Calculated properties

| compound | system | functional | remark | result |
|---|---|---|---|---|
| the reaction Mo((CH3)3CN)2(N(CH3)2)2* → Mo((CH3)3CN)2(CH3NCH2)(N(CH3)2)* + H* on Si-terminated tetragonal MoSi2(112) precovered with 19.4 Mo per nm² | 1.65 nm² cell | harmonic transition-state theory on rev-vdW-DF2 | this method missed its lab check on clean surfaces' barriers; an adsorbed state may be short-lived; only an estimate, as no saddle converged; may be too fast, as any rise to the separated fragments isn't counted | 200 °C forward rate constant, log10(k/s⁻¹) 11.2; 300 °C forward rate constant, log10(k/s⁻¹) 11.6; 400 °C forward rate constant, log10(k/s⁻¹) 11.9 |
| CHCHCH(a) → C2H2(a) + CH(a) on the rhodium (100) surface | - | harmonic transition-state theory on RPBE//rev-vdW-DF2 | - | 200 °C forward rate constant, log10(k/s⁻¹) 3.7; 300 °C forward rate constant, log10(k/s⁻¹) 5.4; 400 °C forward rate constant, log10(k/s⁻¹) 6.6; log10 of the site-normalized backward rate constant in s⁻¹ at unit coverages, 300 °C -1.1 |
| CHCH(CH)O(a) → CHCHO(a) + CH(a) on the iridium (100) surface | - | harmonic transition-state theory on RPBE//rev-vdW-DF2 | - | 200 °C forward rate constant, log10(k/s⁻¹) 8.2; 300 °C forward rate constant, log10(k/s⁻¹) 9.2; 400 °C forward rate constant, log10(k/s⁻¹) 9.9; log10 of the site-normalized backward rate constant in s⁻¹ at unit coverages, 300 °C -1.9 |
| the reaction Zr(CH3CH(CH2)CH3)Cp2Cl* → ZrCp2Cl* + CH3CH(CH2)CH3* on Al-terminated D023-ZrAl3(110) | - | harmonic transition-state theory on rev-vdW-DF2 | this method missed its lab check on barriers; the saddle is mainly another motion than the bond's breaking | 200 °C forward rate constant, log10(k/s⁻¹) 7.2; 300 °C forward rate constant, log10(k/s⁻¹) 8.1; 400 °C forward rate constant, log10(k/s⁻¹) 8.6; log10 of the site-normalized backward rate constant in s⁻¹ at unit coverages, 300 °C 0.6 |
| reaction Ru(CH2CHCHCH2)(PhEt)* → Ru(cyclo[C(CHCH3)CHCHCHCHCH])(CH2CHCHCH2)* + H* on Ru(0001) precovered with 7.5 H per nm² | 1.59 nm² cell, PhEt: ethylbenzene | harmonic transition-state theory on RPBE//rev-vdW-DF2 | a bond is so stretched that an adsorbate may be little more than its pieces; may be too fast, as any rise to the separated fragments isn't counted | 200 °C forward rate constant, log10(k/s⁻¹) 6.1; 300 °C forward rate constant, log10(k/s⁻¹) 7.1; 400 °C forward rate constant, log10(k/s⁻¹) 7.9 |
| CHCHCHCHC* → CCHCHCHC* + H* on Al/Cu-terminated θ-CuAl2(101) | - | harmonic transition-state theory on RPBE//rev-vdW-DF2 | the surface itself rearranges | 200 °C forward rate constant, log10(k/s⁻¹) 2.5; 300 °C forward rate constant, log10(k/s⁻¹) 4.4; 400 °C forward rate constant, log10(k/s⁻¹) 5.7; log10 of the site-normalized backward rate constant in s⁻¹ at unit coverages, 300 °C 8.1 |
| reaction acac* → CH3CCHC(CH3)O* + O* on Al-terminated NiAl(100) | acac: acetylacetonate | harmonic transition-state theory on optB88-vdW//rev-vdW-DF2 | the same calculation in rev-vdW-DF2 missed its lab check on barriers | 200 °C forward rate constant, log10(k/s⁻¹) 11.3; 300 °C forward rate constant, log10(k/s⁻¹) 11.6; 400 °C forward rate constant, log10(k/s⁻¹) 11.8; log10 of the site-normalized backward rate constant in s⁻¹ at unit coverages, 300 °C 1.5 |
| reaction Mo((CH3)3CN)2Cl2* → Mo((CH3)3CN)2Cl* + Cl* on Mo(110) precovered with 9.1 NH per nm² | 1.75 nm² cell | harmonic transition-state theory on RPBE//rev-vdW-DF2 | the layer rearranges into a higher form than its reference, and a lower one may exist; the layer has a lower arrangement that the search missed; the barrier may be far too high, as the path may not begin at the reactant's lowest pose; no saddle was found on the path; may be too fast, as any rise to the separated fragments isn't counted; the reactant is unbound in this method, so this means little | 200 °C forward rate constant, log10(k/s⁻¹) 10.6; 300 °C forward rate constant, log10(k/s⁻¹) 11.2; 400 °C forward rate constant, log10(k/s⁻¹) 11.6 |
| reaction Hf(cyclo[CCHCHCHCH])Cl* → HfCl* + cyclo[CCHCHCHCH]* on Hf/N-terminated HfN(100) | - | harmonic transition-state theory on rev-vdW-DF2 | this method missed its lab check on barriers; the saddle is mainly another motion than the bond's breaking | 200 °C forward rate constant, log10(k/s⁻¹) -10.5; 300 °C forward rate constant, log10(k/s⁻¹) -6.3; 400 °C forward rate constant, log10(k/s⁻¹) -3.4; log10 of the site-normalized backward rate constant in s⁻¹ at unit coverages, 300 °C 9.2 |
| elementary step CHNH* → CNH* + H* at the Al/Ru-terminated (110) surface of RuAl | - | harmonic transition-state theory on rev-vdW-DF2 | this method missed its lab check on barriers | 200 °C forward rate constant, log10(k/s⁻¹) 7.9; 300 °C forward rate constant, log10(k/s⁻¹) 9.1; 400 °C forward rate constant, log10(k/s⁻¹) 10.0; log10 of the site-normalized backward rate constant in s⁻¹ at unit coverages, 300 °C 6.7 |